Simulation summary

We ran SevenNet-0 (machine-learned potential) on Sn$_2$Ge$_4$SiC (Fmm2, no. 42) (+2.4% [001] uniaxial strain) (remark: doubtful: it relaxed to a cell whose proportions differ from the given one's by over 8%) and found that its volume is 23 Å³/atom.
When Ba$_2$La$_4$SO$_7$ (R3m, no. 160) ((0001) biaxial strain, ε = +3%) is calculated with r2SCAN, the volume is 22 Å³/atom.